Simulation summary

[r2SCAN+SOC] Ca2HfIr3 in P6_3/mmc, #194, neutral hafnium on the iridium site, 36-site supercell, all Δμ = 0 relative to the elemental phases (remark: doubtful: it includes the strain energy of another functional's geometry): defect formation enthalpy ΔH_f = 1.81 eV
[HSE06] ZrNb2N in P4/nmm, #129: density of states N(E) averaged over approximately E_F ± 0.4 eV = 0.549 states/eV per atom
[optB88-vdW] beta-LiSn, (001)-oriented surface, film thickness 17.1 Å: surface energy γ = 0.71 J m⁻²
[LDA] Hf4Ti3CN6 in R3m, #160, sulfur-on-nitrogen substitution (site 2 of 6), 16.7% S-doped: density of states N(E) averaged over approximately E_F ± 0.4 eV = 0.377 states/eV per atom
[PBEsol] CuAl3 in R-3m, #166, (11-20)-oriented surface, film thickness 5.6 Å: workfunction = 4.27 eV
[HSE06] ScAu2Zn in Fm-3m, #225, (110)-oriented surface, film thickness 6.9 Å (remark: doubtful): workfunction = 3.93 eV
[r2SCAN] MnCo2Ge in Cmmm, #65: total magnetic moment per atom = 1.25 μ_B/atom; vs lab value: MnCo2Ge (Fm-3m): saturation moment per atom = 1.28 μB
[r2SCAN] Sr2BeP2 in Cmc2_1, #36, neutral beryllium self-interstitial, 30-site supercell, all Δμ = 0 relative to the elemental phases: defect formation enthalpy ΔH_f = 1.48 eV
[LDA] Nb2Mn3Pt in R-3m, #166, zinc-on-platinum substitution, 1 of 4 replaced: density of states N(E) averaged over approximately E_F ± 0.4 eV = 1.207 states/eV per atom
[SCAN] Al6P5As in C222, #21, mercury-on-aluminum substitution (next to 1 As and 3 P), 1 of 24 replaced (remark: doubtful: it includes the strain energy of another functional's geometry): substitutional energy = 2.76 eV
[PBEsol] Pd2Co2Ni2Ge3 in Amm2, #38: cell volume per atom = 12.7 Å^3/atom
[r2SCAN] InAl5N4P2 in Cm, #8, germanium-on-aluminum substitution (site 3 of 5), 1 of 15 replaced: density of states N(E) averaged over approximately E_F ± 0.4 eV = 0.055 states/eV per atom